First-principles data

Compound & Symmetry & Functional & Calculated direct–fundamental bandgap difference (optimally tuned hybrid functional) [eV] \\
\hline
Li2GeWO6 & R3 & an optimally tuned hybrid (PBE-based, with a spin-orbit correction) & 0.03 \\
Ga5 O12 Sc3 & Pc & an optimally tuned hybrid (PBE-based, with a spin-orbit correction) & 0.00 \\
lead chloride iodide & Pnma & an optimally tuned hybrid (PBE-based, with a spin-orbit correction) & 0.03 \\
Au3 P2 Rb3 & R-3m & an optimally tuned hybrid (PBE-based, with a spin-orbit correction) & 0.11 \\
Ag1 Cl5 Pd1 Rb2 & P4/mmm & an optimally tuned hybrid (PBE-based, with a spin-orbit correction) & 0.66 \\
F4 Hf3 O4 & Cmmm & an optimally tuned hybrid (PBE-based, with a spin-orbit correction) & 0.29 \\
B1 F1 O3 Zr1 & Pmma & an optimally tuned hybrid (PBE-based, with a spin-orbit correction) & 0.32 \\
Ac2 O4 Te1 Th1 & P4/mmm & an optimally tuned hybrid (PBE-based, with a spin-orbit correction) & 0.04 \\
Br2 Pb2 Se1 & P-3m1 & an optimally tuned hybrid (PBE-based, with a spin-orbit correction) & 0.00 \\
delafossite copper aluminum oxide & R-3m & an optimally tuned hybrid (PBE-based, with a spin-orbit correction) & 0.46 \\
thallium indium disulfide & R-3m & an optimally tuned hybrid (PBE-based, with a spin-orbit correction) & 0.56 \\
Be2 Br1 F3 & P21 & an optimally tuned hybrid (PBE-based, with a spin-orbit correction) & 0.08 \\
C1 Hg2 N1 S1 & C2/m & an optimally tuned hybrid (PBE-based, with a spin-orbit correction) & 0.41 \\
K2Pd(OH)6 & R-3 & an optimally tuned hybrid (PBE-based, with a spin-orbit correction) & 0.00 \\
cassiterite (tin dioxide) & - & an optimally tuned hybrid (PBE-based, with a spin-orbit correction) & 0.00 \\
lithium stannate & C2/c & an optimally tuned hybrid (PBE-based, with a spin-orbit correction) & 0.06 \\